* gas-phase dissociative ionization e⁻ + TaCl4(NEtMe) → TaCl4 + NEtMe⁺ (rearranged) + 2 e⁻: PBE0-D3(BJ)//ωB97X-D3(BJ) (remark: not checked against measurements) minimum energy thermochemically required for the reaction at 0 K 8.46 eV
* gas-phase DEA reaction MoO(OH)2 + e⁻ → Mo(OH)2⁻ + O: PBE0-D3(BJ)//ωB97X-D3(BJ) (remark: not checked against measurements; a ground state's spin is unsure) minimum energy thermochemically required for the reaction at 0 K 5.93 eV
* OH⁻ formation from SiH2(OH) by gas-phase DEA with loss of neutral SiH2: B2GP-PLYP-D3(BJ)//ωB97X-D3(BJ) (remark: not checked against measurements) minimum energy thermochemically required for the reaction at 0 K 2.56 eV
* gas-phase dissociative ionization e⁻ + Ni(CO)2(CNMe) → Ni(CO)2 + CNMe⁺ + 2 e⁻, CNMe: methyl isocyanide: r²SCAN-D4//ωB97X-D3(BJ) (remark: not checked against measurements) minimum energy thermochemically required for the reaction at 0 K 12.91 eV
* gas-phase dissociative electron attachment e⁻ + InMe(OAc) → In(OAc)⁻ + CH3: PBE0-D3(BJ)//ωB97X-D3(BJ) (remark: not checked against measurements) minimum energy thermochemically required for the reaction at 0 K 0.46 eV
* electron-induced cleavage of a free Y(SH)2 molecule into neutral Y(SH), the SH⁺ fragment ion and 2 outgoing electrons: B2GP-PLYP-D3(BJ)//ωB97X-D3(BJ) (remark: not checked against measurements) minimum energy thermochemically required for the reaction at 0 K 13.93 eV
* dissociative electron capture by gaseous WO2I2 to give WO2I + I⁻: B2GP-PLYP-D3(BJ)//ωB97X-D3(BJ) (remark: not checked against measurements) minimum energy thermochemically required for the reaction at 0 K 0.61 eV
* electron-induced dipolar dissociation of gaseous C2F5CH2OH into F⁻ and rearranged CF3CFCH2OH⁺, parent molecule: 2,2,3,3,3-pentafluoro-1-propanol: PBE0-D3(BJ)//ωB97X-D3(BJ) (remark: not checked against measurements) minimum energy thermochemically required for the reaction at 0 K 9.98 eV